First-principles data

With rev-vdW-DF2, we obtain for PtS2 [P63mc, no. 186] (+0.8% (0001) biaxial strain) a strain energy of 1.450 meV/atom and a direction-averaged in-plane stress σip (positive for tension) of 1.633 GPa. With PET-OMat-S (machine-learned potential), we obtain for GaAl4P2As3 [I-4m2] (+0.75% uniaxial strain along [110]) a strain energy of 0.348 meV/atom and a uniaxial stress σ (positive in tension) of 0.629 GPa. With LDA, we obtain for wurtzite MgTe [P63mc] (-3% uniaxial strain along [11-20]) a strain energy of 3.241 meV/atom and a uniaxial stress σ (positive in tension) of -1.078 GPa. Calculations on CdSnO3 [P21/m, no. 11] (under uniaxial strain of -0.75% in the [010] direction) with WC yield a strain energy of 0.434 meV/atom and a uniaxial stress σ (positive in tension) of -1.188 GPa. Calculations on MgLu2GeO6 [R3] (+1.2% biaxial strain in the (0001) plane) with r2SCAN+SOC yield a strain energy of 3.918 meV/atom and a direction-averaged in-plane stress σip (positive for tension) of 4.670 GPa. Calculations on Sc2InGaN4 [Amm2, no. 38] (under uniaxial strain of -2.4% in the [100] direction) with PET-OMat-S (machine-learned potential) yield a strain energy of 4.349 meV/atom and a uniaxial stress σ (positive in tension) of -4.167 GPa. With r2SCAN+D3(BJ), we obtain for n = 3 Ruddlesden–Popper Sr4Ti3O10 (+1% equibiaxial strain in (001), other strain components zero) a strain energy of 3.067 meV/atom and a direction-averaged in-plane stress σip (positive for tension) of 3.826 GPa. With PET-OMAD-S (machine-learned potential), we obtain for D022 TaAl3 [I4/mmm] (+2.25% shear strain between [100] and [001]) a strain energy of 2.123 meV/atom and a shearing stress (τ) of 1.959 GPa. With r2SCAN, we obtain for BeZnTe2 [R3m, no. 160] (+4.5% equibiaxial strain in (0001), other strain components zero) a strain energy of 38.20 meV/atom and a direction-averaged in-plane stress σip (positive for tension) of 4.848 GPa. With r2SCAN+D3(BJ), we obtain for ZnTe (shear strain of +4.5% between the [110] and [001] directions) a strain energy of 6.214 meV/atom and a shearing stress (τ) of 1.596 GPa. Calculations on In2GaN3 [P-3m1, no. 164] (-1% (0001) biaxial strain) with PBEsol yield a strain energy of 3.301 meV/atom and a direction-averaged in-plane stress σip (positive for tension) of -4.444 GPa. With N12, we obtain for Si3C2Ge [I-4m2] (+3% biaxial strain in the (100) plane) (remark: doubtful) a strain energy of 8.943 meV/atom. With PBEsol, we obtain for Ca4TeSeF4 [Cmmm, no. 65] (+3% equibiaxial strain in (001), other strain components zero) a strain energy of 13.15 meV/atom and a direction-averaged in-plane stress σip (positive for tension) of 3.621 GPa. With r2SCAN, we obtain for V2MoO8 [Cmm2, no. 35] (+2% equibiaxial strain in (001), other strain components zero) a strain energy of 13.39 meV/atom and a direction-averaged in-plane stress σip (positive for tension) of 7.892 GPa. Calculations on CuHg2BS4 [I-4, no. 82] (under uniaxial strain of +0.75% in the [100] direction) with PET-OMat-S (machine-learned potential) yield a strain energy of 0.186 meV/atom and a uniaxial stress σ (positive in tension) of 0.376 GPa. With PET-OMat-S+D3(BJ) (machine-learned potential), we obtain for MgZnS2 [P3m1] (+1.2% biaxial strain in the (0001) plane) a strain energy of 2.099 meV/atom and a direction-averaged in-plane stress σip (positive for tension) of 1.297 GPa. With PBEsol, we obtain for In2Al3N5 [R3m] (+2% biaxial strain in the (0001) plane) a strain energy of 10.56 meV/atom and a direction-averaged in-plane stress σip (positive for tension) of 6.625 GPa. With MACE-MPA-0+D3(BJ) (machine-learned potential), we obtain for Cd3ZnS3Te [Pm, no. 6] (+0.5% (010) biaxial strain) a strain energy of 0.289 meV/atom and a direction-averaged in-plane stress σip (positive for tension) of 0.353 GPa. Calculations on MnP-type NiSi [Pnma, no. 62] (+1% (100) biaxial strain) with HSE06 yield a strain energy of 1.961 meV/atom and a direction-averaged in-plane stress σip (positive for tension) of 2.230 GPa. Calculations on B19 MoIr [Pmma] (-3% uniaxial strain along [001]) with r2SCAN (remark: doubtful) yield a strain energy of 22.34 meV/atom. With PBEsol, we obtain for MgS [P42/mnm, no. 136] (-2% (110) biaxial strain) a strain energy of 5.501 meV/atom and a direction-averaged in-plane stress σip (positive for tension) of -1.887 GPa. Calculations on bronze-phase TiO2 (under uniaxial strain of +1.5% in the [001] direction) with rigid-ion Morse (force field) (remark: doubtful: it relaxed to a cell whose proportions differ from the given one's by over 8%) yield a strain energy of 0.637 meV/atom and a uniaxial stress σ (positive in tension) of 0.977 GPa. With SevenNet-l3i5+D3(BJ) (machine-learned potential), we obtain for In6NP4As [R3] (-2% biaxial strain in the (0001) plane) a strain energy of 6.851 meV/atom and a direction-averaged in-plane stress σip (positive for tension) of -2.349 GPa. Calculations on BaPt2As [I-42d, no. 122] (under uniaxial strain of -1% in the [110] direction) with OFR2 yield a strain energy of 0.319 meV/atom and a uniaxial stress σ (positive in tension) of -0.336 GPa.